Calculated properties

crystal  system  functional  remark  result
α-cristobalite SiO2(101) with 4.9 F per nm²  ligand transfer F* + AlCl(CH3)2 → CH3* + AlFCl(CH3), which hands CH3 to a top Si atom (originally bonded to 3 O and 1 F), 1.63 nm² cell  ωB97M-V//r2SCAN+rVV10  r2SCAN+rVV10 missed its lab check on barriers; a higher saddle may lie on the way  activation barrier (from the adsorbed state) 0.90 eV; transition-state energy (relative to the separated reactants) 0.30 eV; reverse barrier (from an intermediate) 1.61 eV; overall barrier (largest rise from any state to a later one, desorption included) 0.90 eV
surface-fluorinated monoclinic HfO₂(1̄11) (F coverage: 18.3 atoms/nm²)  ligand transfer F* + NbCl5 → Cl* + NbFCl4, which hands Cl to a top Hf atom (originally bonded to 5 F and 3 O), 1.31 nm² cell  HSE06-D3(BJ)//r2SCAN+rVV10  r2SCAN+rVV10 missed its lab check on barriers; a higher saddle may lie on the way; the starting site has a lower form; the surface is metastable, as it has a lower form  activation barrier (from the adsorbed state) 0.73 eV; transition-state energy (relative to the separated reactants) -0.23 eV; reverse barrier (from the adsorbed products) 0.94 eV
(111)-oriented silicon in which every top surface atom carries one Br atom  etch step (*Si)3SiBr + HF(g) → (*Si)3SiF + HBr(g) (HF replacing Br), 1.15 nm² cell  rev-vdW-DF2//r2SCAN+rVV10  r2SCAN+rVV10 missed its lab check on barriers; a higher saddle may lie on the way  activation barrier (from the adsorbed state) 1.59 eV; transition-state energy (relative to the separated reactants) 1.41 eV; reverse barrier (from the adsorbed products) 1.79 eV
Si(001)-2x1:H containing one C atom in the subsurface position right below the reaction site  reaction SiCl2(g) + H* → SiHCl2* (insertion in a surface bond) at a surface Si atom, 2.36 nm² cell  rev-vdW-DF2//r2SCAN+rVV10  not checked against measurements  activation barrier (from the adsorbed state) 0.50 eV; transition-state energy (relative to the separated reactants) 0.02 eV; reverse barrier 1.66 eV; overall barrier (largest rise from any state to a later one) 0.50 eV
amorphous Si3N4 with 4.3 NH2 and 4.3 NH per nm²  reaction SiMe2Cl2 → SiC2H6Cl* + Cl* (SiMe2Cl2 = dichlorodimethylsilane), 1.16 nm² cell  optB88-vdW//r2SCAN+rVV10  r2SCAN+rVV10 missed its lab check on barriers; its edge-sharing tetrahedra may be unusually reactive; one patch of a glass that a learned potential made; the slab has a lower form  activation barrier (from the adsorbed state) 0.78 eV; transition-state energy (relative to the separated reactants) 0.09 eV
hydroxylated monoclinic ZrO2(-111), with 4.5 bridging OH per nm², carrying the product of O-H* + RuCp2 → O-Ru(C5H5)* + CpH  reaction Ru(C5H5)* + H2 → RuH(C5H5)* + H* (with that H on an atom that held the fragment), 1.33 nm² cell  rev-vdW-DF2//r2SCAN+rVV10  not checked against measurements; a lower path may exist; the precursor's own reaction is doubtful  activation barrier (from the adsorbed state) 0.90 eV; transition-state energy (relative to the separated reactants) 0.86 eV
amorphous Al₂O₃ with 7.2 OH/nm²  reaction C2H6ClOSi* + H* → C2H7ClOSi at a full inhibitor layer of dichlorodimethylsilane (bound by SiMe2Cl2 + H* → SiC2H6Cl* + HCl; 3.6 per nm²), 1.11 nm² cell  rev-vdW-DF2//r2SCAN+rVV10  r2SCAN+rVV10 missed its lab check on layers' densities and losses; one patch of a glass that a learned potential made; the slab has a lower form  activation barrier 0.59 eV; reaction energy (to the adsorbed products) 0.51 eV; reaction energy (to the separated products) 1.12 eV; desorption energy of the gaseous product 0.61 eV
Ru(0001), with a quarter layer of O in hcp hollows (2×2)  reaction Ru(EtCp)2 → Ru(EtCp)* + EtCp* (dissociative adsorption), 1.01 nm² cell  r2SCAN+rVV10  this method missed its lab check on barriers  activation barrier (from the adsorbed state) 1.07 eV; transition-state energy (relative to the separated reactants) -0.49 eV; reverse barrier 0.96 eV; overall barrier (largest rise from any state to a later one) 1.07 eV
Ge(001)-2x1:H  reaction H* + H* → H2(g) (recombinative desorption) at the two atoms of one dimer (Ge-H and Si-H), 2.56 nm² cell  HSE06-D3(BJ)//r2SCAN+rVV10  r2SCAN+rVV10 missed its lab check on barriers; a higher saddle may lie on the way; other bonds change too; the surface rearranged as it relaxed  activation barrier 2.22 eV; reverse barrier (from the adsorbed products) 0.56 eV
otherwise H-terminated Ge(110)  reaction CH3* + H* → CH4(g) (recombinative desorption) at two bonded surface atoms (Ge-CH3 and Ge-H), 1.36 nm² cell  r2SCAN+rVV10  this method missed its lab check on barriers; a higher saddle may lie on the way; the surface rearranged as it relaxed  activation barrier 2.55 eV; reverse barrier (from the adsorbed products) 1.73 eV
clean tungsten (110) surface  reaction BuPO3H2 → C4H10O3P* + H* (by C-H scission; BuPO3H2 = butylphosphonic acid), 1.13 nm² cell  r2SCAN+rVV10  this method missed its lab check on barriers  activation barrier (from the adsorbed state) 0.67 eV; transition-state energy (relative to the separated reactants) -1.34 eV
amorphous WO₃ with 4.1 OH/nm² (model of the native oxide on W)  reaction O-H* + RuCpEt(CO)2 → O-Ru(C5H5)(CO)2* + C2H6 (RuCpEt(CO)2 = dicarbonyl(cyclopentadienyl)(ethyl)ruthenium), 1.46 nm² cell  optB88-vdW//r2SCAN+rVV10  r2SCAN+rVV10 missed its lab check on barriers; a lower path may exist; one patch of a glass that a learned potential made  activation barrier (from the adsorbed state) 0.74 eV; transition-state energy (relative to the separated reactants) -0.19 eV